Simulation summary

Task: estimate the DFT (r2SCAN) result for nitrogen incorporated on the carbon sublattice in rocksalt NbC (12.5% N).
Answer: average DOS within approximately ±0.4 eV of the Fermi level 0.313 states/eV per atom

Task: estimate the DFT (PBEsol) result for monoclinic CoGe(100) (5.7 Å film).
Answer: average DOS within approximately ±0.2 eV of the Fermi level 0.833 states/eV per atom

Task: estimate the DFT (PBEsol) result for CoRuSi2(110) (P4/mmm) (8.1 Å film).
Answer: avg. NN distance rNN 2.356 Å, height difference between the highest and lowest nuclei in the film 6.177 Å and shortest nearest-neighbor distance 2.251 Å

Task: estimate the PBEsol+D3 result for arsenic incorporated on the selenium sublattice (next to 3 Ga) in ordered In0.75Ga0.25Te0.5Se0.5 (P3m1) (1 in 8).
Answer: computed E_LUMO − E_HOMO 0.000 eV

Q: What does rev-vdW-DF2 give for tantalum incorporated on the tungsten sublattice (next to 6 Te) in WSeTe (P-6m2) (25% Ta) (remark: doubtful: the moment doesn't fit the electron count, so bands are partly filled on this k-mesh)?
A: The total spin moment ms of the cell is 0.755 μ_B and the maximum spin magnetic moment on a single atom is 0.263 μ_B.

Task: estimate the DFT (PBEsol) result for AgAuI2 (R3m).
Answer: formation energy per atom -0.19 eV per atom

Task: estimate the DFT (PBE) result for the (110) surface of NbO (Pm-3m) (7.9 Å film) (remark: doubtful: it includes the strain energy of another functional's geometry).
Answer: γ_surf 2.07 J m⁻²

Task: estimate the DFT (PBE) result for the (101) surface of tetrataenite (FeNi) (8.1 Å film) (remark: doubtful: it includes the strain energy of another functional's geometry).
Answer: γ_surf 2.40 J m⁻²